Mg₃SSe₂ (1 0 0) surface [I-4m2, No. 119], 8.3 Å thin film by DFT-PBEsol => VBM depth below vacuum 6.3 eV
SiGe2N4 [P21/m], (010) surface, 4.5 Å film by DFT-PBEsol => VBM depth below vacuum 6.0 eV